ordered SrSi$_{0.5}$Ge$_{0.5}$S$_3$ (Fm$\bar{3}$m, cubic) was studied in DFT (LDA), where its volume per atom equals 20.6 Å³ per atom.
Ta$_3$V$_3$Si$_2$ (R32, rhombohedral) was studied in rev-vdW-DF2, where its volume per atom equals 14.8 Å³ per atom.
La6PS5 (C2/m) was studied in PET-OMat-S (machine-learned potential), where its volume per atom equals 25.8 Å³ per atom.
Within DFT-r2SCAN, Ti$_4$CrWGa$_4$ (P4/m, tetragonal) is found to have a volume per atom of 15.9 Å³ per atom.